Calculated properties

r²SCAN+rVV10 predicts that a short-circuited Pt(111)/Hf0.5Zr0.5O2(111)/Pt(111) capacitor with the film in the ferroelectric Pca2_1 phase (6 cation planes thick, ordered alloy, fcc Pt strained to fit the film, abrupt single-domain model, polarization counted from cubic fluorite, with Y in place of all the outermost cations and 1/2 O removed for each outermost cation at its top interface, polarized toward the top interface, at the interface that the polarization points toward) (remark: not checked against measurements; an electrode reconstructed; the film reconstructed here) has a number of contacts per unit area between film O and electrode Pt atoms of 4.4 per nm², a shortest O(film)–Pt(electrode) distance of 2.07 Å, a mean separation of film O and electrode Pt atoms in contact across the interface of 2.08 Å, a number of contacts per unit area between film Y and electrode Pt atoms of 33.1 per nm², a shortest Y(film)–Pt(electrode) distance of 2.92 Å and a mean separation of film Y and electrode Pt atoms in contact across the interface of 3.42 Å.

r²SCAN+rVV10 predicts that the short-circuited W(110)/Pca2_1-Hf0.5Zr0.5O2(001)/W(110) heterostructure (8 cation planes thick, ordered alloy, bcc W strained to fit the film, abrupt single-domain model, polarization counted from cubic fluorite, with Pt in place of the metal of the electrode's first plane at its top interface, polarized away from the top interface, at the interface that the polarization points away from) (remark: not checked against measurements; an electrode reconstructed) has a number of contacts per unit area between film O and electrode Pt atoms of 7.6 per nm², a shortest O(film)–Pt(electrode) distance of 2.05 Å, a mean separation of film O and electrode Pt atoms in contact across the interface of 2.10 Å, a number of contacts per unit area between film Hf and electrode Pt atoms of 7.6 per nm², a shortest Hf(film)–Pt(electrode) distance of 3.25 Å and a mean separation of film Hf and electrode Pt atoms in contact across the interface of 3.54 Å.